Computed values

With r2SCAN, we obtain for a single additional Zn atom in hafnium diboride in P6/mmm, No. 191 (occupying a B site after displacing its B atom) an atomic magnetic moment of zinc of 0 μB, a trace of the relaxation volume tensor of 22.8 Å³ and a shortest zinc-boron distance of 2.00 Å.
Calculations on layered hexagonal GaN doped with 8.33 cat% In, held flat (ε<sub>xx</sub> = ε<sub>yy</sub> = +3% referred to the wurtzite phase's (0001) plane, one SQS realization, Ga<sub>44</sub>In<sub>4</sub>N<sub>48</sub>) with r²SCAN+rVV10 yield an average QTAIM atomic charge of Ga of 1.70 e, an average QTAIM atomic charge of In of 1.65 e and an average QTAIM atomic charge of N of -1.70 e.
With PBEsol, we obtain for antisite disorder in VSi2 in P6222 (long-range order parameter 0.50, where 1 is ordered and 0 random, begun with parallel moments) (remark: the lattice partly rebuilt itself on relaxing; a cell changed shape, which a film might not allow) an estimated relative weight of V states in the Fermi-level PDOS of 86 % and an estimated relative weight of Si states in the Fermi-level PDOS of 14 %.
Calculations on the ligand transfer O* + BF3 → O-BF2* + F*, which hands F to a top Hf atom (originally bonded to 5 O) on amorphous HfO<sub>2</sub> with an unpassivated surface (1.19 nm² slab cell) with rev-vdW-DF2//r²SCAN+rVV10 (remark: not checked against measurements; one patch of a glass that a learned potential made) yield a reaction energy from the separated reactants to the product of -2.43 eV and a reaction energy relative to the separated reactants, at the most favorable site found of -3.04 eV.
Calculations on one S atom on free-standing monolayer 1H-MoS2 with two S vacancies, one in each face and as close as they can be with rev-vdW-DF2 on r²SCAN+rVV10 geometries (remark: r2SCAN+rVV10 missed the one such barrier measured; bonds of the sheet break open; only between two bound sites, not for getting free; assumes that the spin changes freely; leaving the opening costs more; changing places with one of the sheet's atoms may be far easier; partly strain, at r2SCAN+rVV10's lattice constant) yield a barrier height for translocation through the sheet starting from where it lands of 2.81 eV.
With rev-vdW-DF2, we obtain for the band of the antisymmetric Hf-Cl stretch of Cl bonded to Hf (mixed with the torsion of OH bonded to Si; one mode per cell) at the reacting site before the step O-HfCl3* + H2 → O-HfHCl2* + HCl (earlier: HfCl4 binds at O-H and loses Cl as HCl) on OH-terminated α-cristobalite SiO<sub>2</sub>(101) with 4.9 single Si-OH groups per nm² (1.6 nm² per periodic cell) a mean length of the bonds involved in the stretch of 2.372 Å.
With HSE06, we obtain for the magnesium-carbon pair (Mg<sub>Si</sub>–C<sub>N</sub>) in beta-silicon nitride (charge 0, spin 1/2, on the N site with 3 Si at a mean 1.73 Å, about C1 symmetry, nucleus: N with 3 Si at 1.71 to 1.72 Å, 2.56 Å from the atom with the most spin) a N<sub>p</sub>↑ − N<sub>p</sub>↓ in the atom's PAW sphere of 0.030 electrons.
Calculations on the reaction Sc(Me-amd)3* → Sc(CH3NC(CH3)NCH2)(Me-amd)2* + H* on Al/Sc-terminated Al3Sc(111) precovered with 6.9 CH3 per nm² (2.03 nm² cell, Me-amd: N,N'-dimethylacetamidinate) with optB88-vdW//rev-vdW-DF2 (remark: the same calculation in rev-vdW-DF2 missed its lab check on clean surfaces' barriers) yield a reaction barrier measured from the adsorbed reactant of 1.52 eV and a saddle-point energy with respect to the gaseous reactant of 0.29 eV.
Calculations on P21/c monoclinic Hf<sub>0.5</sub>Zr<sub>0.5</sub>O<sub>2</sub> with cation-site Ga (3.12%) and anion-site F (1.56%) (relaxed lattice parameters and positions (zero stress), one Zr<sub>16</sub>Hf<sub>15</sub>GaO<sub>63</sub>F SQS, no configurational averaging) with HSE06 (remark: not checked against measurements) yield a calculated energy gap (counting any defect levels) of 5.41 eV.
Calculations on N<sub>2</sub>H<sub>4</sub> on Rh(211) in the presence of preadsorbed acac (1.7 ligands/nm²) (1.78 nm² cell, acac: acetylacetonate) with rev-vdW-DF2 yield a minimum bond length from adsorbed-species nitrogen to surface rhodium of 2.13 Å, a longest nitrogen-hydrogen bond length in the adsorbate of 1.04 Å and a d_N–N of the adsorbed species of 1.48 Å.
Calculations on an In atom (with a share of the trapped electrons; neighbours O at 2.20, 2.27, 2.37 and 2.40 Å; nearest metal Ga at 3.19 Å; 1.95 Å from the defect) at an O vacancy (charge 0; the missing O was bonded to 2 In and 2 Ga; nearest metals In at 2.0 Å, Ga at 2.0 Å, Ga at 2.4 Å, In at 2.9 Å and In at 3.4 Å) in amorphous In-Ga oxide (In:Ga = 1:1) with r2SCAN (remark: a learned potential made the glass) yield an excess s-electron population in the atomic sphere over that of the same atom in the absence of the defect of 0.21.
With rev-vdW-DF2, we obtain for SiH<sub>2</sub>I<sub>2</sub>* dissociation to SiHI<sub>2</sub>* + H* over F-precovered (15.4 nm⁻²), Si-terminated C54-TiSi<sub>2</sub>(111) (slab cell with a surface area of 1.36 nm²) (remark: this method missed its lab check on clean surfaces' barriers; the surface itself rearranges; the layer rearranges into a lower form than its reference; the layer has a lower arrangement that the search missed; counts from the reactant's rearranged layer; the top may be too high, as its layer is in a higher form than the reactant's; may include a further rebuilding of the surface) a reaction barrier measured from the adsorbed reactant of 1.21 eV.